Simulation summary

1. bare alpha-Al$_{2}$O$_{3}$ (0001), W atom (in F4W; bonded to 4 F, and to 3 O of the surface) of the adsorbed product of the step WF5* → WF4* + F* (earlier: WF6 dissociates at its bond to F), coverage = 0.73/nm2: HSE06 ΔSCF on r²SCAN+rVV10 geometries (remark: its lab check passed, but had no case like this; its calibration, in a metal, may not carry over; the product may have lower forms; less sure, as electrons probably drifted into a level that the hole pulls down; functionals disagree widely; less sure for a transition metal in a compound) core-level W 4f7/2 binding energy (from the vacuum level of the adsorbate-free surface, calibrated to one measured line) 42.63 eV